| crystal | space group | system | theory | electronic DOS in a window of about ±0.4 eV centered on the Fermi energy [states/eV per atom] |
|---|---|---|---|---|
| TiCo2NiSi2 | Pmc21 | +3% uniaxial deformation along [100], cell otherwise fixed | PBE | 0.726 |